Computed values

- Pb4CdS5 (space group I4/m), (001) surface, 11.7 Å film: HSE06 nearest-neighbor distance averaged over all atoms 2.698 Å, distance between the top and bottom atomic planes of the slab 8.873 Å, smallest interatomic separation 2.656 Å
- CaAgGa4(110) (space group C2/m), film thickness 5.1 Å: HSE06 E_vac − E_F 3.62 eV
- MnAsS4, tin replacing arsenic in a sheet, site fraction 1/6: PBEsol DOS within ~0.4 eV of E_F 0.255 states/eV per atom, electron spin polarization in an energy window around E_F -54.70 %, cell spin magnetic moment 13.02 μ_B, largest atomic spin magnetic moment 2.361 μ_B
- Rb2ReCl6 (space group Fm-3m), neutral chlorine-site vacancy, 36-atom supercell, elemental reference states: HSE06 (remark: not the ground state; doubtful: it includes the strain energy of another functional's geometry) defect formation enthalpy ΔH_f 2.64 eV
- Y2Sc2GaN5 (space group R-3m): HISS theoretical largest energy gap near the Fermi level 1.850 eV, theoretical electronic gap between occupied and empty levels 1.850 eV
- ScIn2Ga2N5 (space group Cm): PET-MAD-S 1.6+D3(BJ) (machine-learned potential) incompressibility 157 GPa
- Fe2Pd3Ni(100) (space group C2/m), film thickness 11.8 Å: r²SCAN DOS within ~0.2 eV of E_F 0.628 states/eV per atom, electron spin polarization in an energy window around E_F -66.14 %, largest atomic spin magnetic moment 3.527 μ_B
- NbVFe2(110) (space group P4/mmm), film thickness 3.9 Å: LDA (remark: doubtful: it includes the strain energy of another functional's geometry) surface energy γ 3.13 J/m²